Simulation summary

Task: estimate the HSE result for Ti adatom on freestanding monolayer 1T-SnSe2 (remark: the same atoms are lower as another defect; such sites, shapes and spins missed their lab check).
Answer: out-of-plane height of Ti above the monolayer's outer atomic plane in the +1 charge state 0.50 Å and net atomic charge of Ti from Bader analysis, charge state +1 1.54 e

Task: estimate the HSE result for an adatom of Ti on free-standing monolayer InSe (remark: such sites, shapes and spins missed their lab check).
Answer: out-of-plane height of Ti above the monolayer's outer atomic plane in the +1 charge state 0.52 Å, net atomic charge of Ti from Bader analysis, charge state +1 1.33 e, minimum Ti–Se distance for defect charge 0 2.56 Å, out-of-plane height of Ti above the monolayer's outer atomic plane in the 0 charge state 0.46 Å, net atomic charge of Ti from Bader analysis, charge state 0 1.19 e and net spin polarization N_↑ − N_↓ in the -1 charge state 1 μ_B

Q: What does HSE give for Ti adatom, Se side, on free-standing monolayer Janus 2H-MoSSe (remark: the same atoms are lower as another defect; such sites, shapes and spins missed their lab check)?
A: The out-of-plane height of Ti above the monolayer's outer atomic plane in the +1 charge state is 1.83 Å, the net atomic charge of Ti from Bader analysis, charge state +1 is 1.00 e, the net spin polarization N_↑ − N_↓ in the 0 charge state is 4 μ_B, the minimum Ti–Se distance for defect charge 0 is 2.49 Å, the out-of-plane height of Ti above the monolayer's outer atomic plane in the 0 charge state is 1.63 Å and the net atomic charge of Ti from Bader analysis, charge state 0 is 0.96 e.

Q: What does HSE give for Ti adatom on freestanding monolayer 1T-ZrS2 (remark: such sites, shapes and spins missed their lab check)?
A: The out-of-plane height of Ti above the monolayer's outer atomic plane in the -2 charge state is 0.81 Å and the net atomic charge of Ti from Bader analysis, charge state -2 is 1.24 e.